formula	method	remark	200 °C forward rate constant, log10(k/s⁻¹)	300 °C forward rate constant, log10(k/s⁻¹)	400 °C forward rate constant, log10(k/s⁻¹)	log10 of the backward rate constant in site⁻¹ s⁻¹ at 300 °C and unit coverages
scission of surface-bound Ru(CH2CHCH2)2 into surface-bound Ru(CH2CHCH2) and CH2CHCH2 on Ru(0001)	harmonic transition-state theory on optB88-vdW//rev-vdW-DF2	the same calculation in rev-vdW-DF2 missed its lab check on barriers; the barrier may be far too high, as the path may not begin at the reactant's lowest pose	7.3	8.3	9.1	6.0